First-principles data

Na2AgGdBr6 in C2
functional: r²SCAN+rVV10 shifted to the HSE06 gap
n (λ = 589 nm, E nearly ⊥ ab): 1.79
refractive index at 589 nm in a direction 5° from the a axis: 1.80
refractive index n along [010] at λ = 589 nm: 1.81

Pd4Pt4Cu in I4/mmm
functional: r2SCAN
magnitude of the Cu quadrupole coupling constant: 3.97 MHz
position of the highest-frequency peak in the copper NQR spectrum: 1.98 MHz

AgAlBrCl$_{3}$ in #1
functional: r²SCAN+rVV10
zz component of the Br electric-field-gradient tensor in its principal axis system: 22.7 ×10²¹ V/m²
η of the EFG at Br: 0.98
magnitude of the Br quadrupole coupling constant: 170 MHz
position of the highest-frequency peak in the bromine NQR spectrum: 97.4 MHz

NaRuO$_{3}$ in #148, Ru-99 Mossbauer data
functional: r2SCAN
δ$_{IS}$ (Ru, rel. to Ru metal): 0.04 mm/s
eQV_zz(Ru): 0.41 mm/s
zz component of the Ru electric-field-gradient tensor in its principal axis system: 5.33 ×10²¹ V/m²
η of the EFG at Ru: 0.00

Ba$_{2}$Mg$_{7}$ in #166
functional: r2SCAN
mean Bader basin volume V$_{Bader}$ of Ba: 33.5 Å^3
mean Bader basin volume V$_{Bader}$ of Mg: 30.2 Å^3

PbSnO$_{4}$ in #65
functional: r2SCAN
r2SCAN band gap before spin-orbit correction: 0.24 eV

Sc$_{5}$Ir$_{4}$Si$_{10}$ in #127
functional: r2SCAN
plasma energy ħω_p: 2.83 eV
v$_{F}$,rms: 3.72 ×10⁵ m/s
interconnect figure of merit ρλ: 24.2 ×10⁻¹⁶ Ω m²
lowest Drude plasma frequency: 1.93 eV
plasma frequency along the direction where it is highest: 4.08 eV
figure of merit ρλ along the optimal transport axis: 12.6 ×10⁻¹⁶ Ω m²

Ti$_{4}$TaIn$_{3}$ in #139
functional: r2SCAN
calculated energy gap: 0.00 eV

KBaNbSe$_{4}$ in #11
functional: r²SCAN+rVV10
number of electrons in occupied 3p states per K atom: 6.0
barycentre of the filled part of the K 3p band referenced to the valence band edge E$_{v}$: -13.17 eV
number of electrons in occupied 5p states per Ba atom: 6.0
barycentre of the filled part of the Ba 5p band referenced to the valence band edge E$_{v}$: -12.32 eV
number of electrons in occupied 4d states per Nb atom: 4.0
number of electrons in occupied 4p states per Se atom: 4.8

MnPd2Ag in P4/mmm
functional: r2SCAN
Mn–Pd nearest-neighbor distance: 2.76 angstrom
Pd–Ag nearest-neighbor distance: 2.76 angstrom

ScCoIn in #63
functional: r²SCAN + SOC
magnetocrystalline anisotropy coefficient: 0.23 MJ/m³
magnetocrystalline anisotropy (MCA): 0.076 meV per magnetic atom
anisotropy field: 2.2 T
hardness parameter κ: 2.07
upper limit of the energy product: 13 kJ/m³
spin-only saturation magnetization μ₀M_s: 0.26 T

TlMnNbTe3 in P21/m
functional: r²SCAN+rVV10
zz component of the Tl electric-field-gradient tensor in its principal axis system: 8.72 ×10²¹ V/m²
η of the EFG at Tl: 0.06
zz component of the Mn electric-field-gradient tensor in its principal axis system: -2.62 ×10²¹ V/m²
η of the EFG at Mn: 0.39
magnitude of the Mn quadrupole coupling constant: 20.9 MHz
position of the highest-frequency peak in the manganese NQR spectrum: 6.10 MHz